At the DFT-HSE06 level, a neutral indium self-interstitial in tetragonal Ca2Au3InAl4 (P-4m2, #115) (30-site supercell) shows a density of states N(E) averaged over approximately EF ± 0.4 eV of 0.312 states/eV per atom.
At the DFT-HSE06 level, tetragonal AgSn4Sb5 (I4/mmm, #139) shows a density of states N(E) averaged over approximately EF ± 0.4 eV of 0.425 states/eV per atom.
At the DFT-HSE06 level, Cs substituting for K (8-fold site) in K3ZnF6 (I4/m) (1 in 9) shows a density of states N(E) averaged over approximately EF ± 0.4 eV of 0.465 states/eV per atom.
According to DFT-PBEsol, a neutral calcium monovacancy in orthorhombic CaMo2O4 (Cmcm, #63) (42-site supercell) has a density of states N(E) averaged over approximately EF ± 0.4 eV of 0.286 states/eV per atom.
At the PBEsol+U level, a neutral americium monovacancy in cubic AmO2 (Fm-3m, #225) (24-site supercell) (remark: doubtful) shows a density of states N(E) averaged over approximately EF ± 0.4 eV of 0.369 states/eV per atom and a spin polarization near the Fermi level of 98.67 %.
According to DFT-r2SCAN, LaY3Te4 (Cmmm) has a density of states N(E) averaged over approximately EF ± 0.4 eV of 0.616 states/eV per atom.
At the DFT-r2SCAN level, neutral tantalum on the niobium site (site 1 of 2) in orthorhombic TaNb2WP4 (Pmm2, #25) (32-site supercell) shows a density of states N(E) averaged over approximately EF ± 0.4 eV of 0.312 states/eV per atom.
According to DFT-r2SCAN, monoclinic Pd4Au3In2 (C2/m, #12) has a density of states N(E) averaged over approximately EF ± 0.4 eV of 0.321 states/eV per atom.
At the DFT-r2SCAN level, Al substituting for Pt in Mg4PtSi2 (R-3m) (1 in 4) shows a density of states N(E) averaged over approximately EF ± 0.4 eV of 0.275 states/eV per atom.
According to DFT (LDA), a neutral Ta vacancy in TaPt2SSe5 (Cm) (36-atom cell) has a density of states N(E) averaged over approximately EF ± 0.4 eV of 0.251 states/eV per atom.
At the vdW-DF-cx level, orthorhombic La4GaSn3 (Pmm2, #25) shows a density of states N(E) averaged over approximately EF ± 0.4 eV of 0.863 states/eV per atom.
At the DFT-r2SCAN level, neutral palladium on the nickel site in trigonal CoPdNiSi6 (P3m1, #156) (36-site supercell) shows a density of states N(E) averaged over approximately EF ± 0.4 eV of 0.168 states/eV per atom.
At the DFT-r2SCAN level, a manganese-on-tungsten substitution (next to 6 Mo and 2 W) in monoclinic W2Mo (C2/m, #12) (site fraction 1/16) shows a density of states N(E) averaged over approximately EF ± 0.4 eV of 0.487 states/eV per atom, a spin polarization near the Fermi level of 9.25 %, a net spin magnetisation per cell of 2.502 μ_B and a highest spin moment of any atom of 3.354 μ_B.
At the DFT-r2SCAN level, a titanium-on-hafnium substitution in cubic ordered Hf0.5Zr0.5Zn2 (F-43m, #216) (site fraction 1/4) (remark: doubtful) shows a density of states N(E) averaged over approximately EF ± 0.4 eV of 0.443 states/eV per atom, a net spin magnetisation per cell of 8.979 μ_B and a highest spin moment of any atom of 1.521 μ_B.
According to DFT-PBEsol, neutral manganese on the copper site in monoclinic SrCuMnTe3 (P21/m, #11) (24-site supercell) has a density of states N(E) averaged over approximately EF ± 0.4 eV of 0.467 states/eV per atom, a spin polarization near the Fermi level of 55.05 %, a net spin magnetisation per cell of 21.95 μ_B and a highest spin moment of any atom of 4.061 μ_B.
At the DFT-PBEsol level, Fe substituting for Pd (site 1 of 7) in Pd13Au3 (Amm2) (1 in 26) shows a density of states N(E) averaged over approximately EF ± 0.4 eV of 1.336 states/eV per atom, a spin polarization near the Fermi level of -11.16 % and a highest spin moment of any atom of 3.404 μ_B.
According to HSE12s, Pd substituting for Cu (next to 6 Ag and 6 Cu) in Ag2Cu7 (R-3) (1 in 28) has a density of states N(E) averaged over approximately EF ± 0.4 eV of 0.229 states/eV per atom.
At the r2SCAN+D3(BJ) level, V12SnGe3 (Pmmm) shows a density of states N(E) averaged over approximately EF ± 0.4 eV of 1.144 states/eV per atom.
At the DFT-HSE06 level, cubic ZrCrNi4 (F-43m, #216) (remark: not the ground state) shows a density of states N(E) averaged over approximately EF ± 0.4 eV of 0.429 states/eV per atom, a spin polarization near the Fermi level of -9.05 % and a highest spin moment of any atom of 3.863 μ_B.
According to DFT (LDA), a neutral silver self-interstitial in tetragonal Ca2Ag3AlSn4 (P-4m2, #115) (30-site supercell) has a density of states N(E) averaged over approximately EF ± 0.4 eV of 0.239 states/eV per atom.
At the DFT-PBEsol level, Ba substituting for Ca in Sr3Ca2Sb3 (P63/mcm) (1 in 8) shows a density of states N(E) averaged over approximately EF ± 0.4 eV of 0.353 states/eV per atom.
At the DFT-HSE06 level, P substituting for Te in a sheet of GeTiTe3 (1 in 24) (remark: doubtful: the cells may be in different spin or electronic states, so their differences needn't come from the stated change) shows a density of states N(E) averaged over approximately EF ± 0.4 eV of 0.329 states/eV per atom.
At the MS-PBEl level, a neutral Mo vacancy in TiNbMo2 (Fm-3m) (32-atom cell) shows a density of states N(E) averaged over approximately EF ± 0.4 eV of 1.173 states/eV per atom.
According to AM05, neutral hydrogen at an interstitial site in trigonal Sc6Sn2O (P-3m1, #164) (27-site supercell) has a density of states N(E) averaged over approximately EF ± 0.4 eV of 1.081 states/eV per atom.